With HSE06, we obtain for trigonal Be2PoTe in P3m1 a theoretical smallest direct gap of 2.77 eV.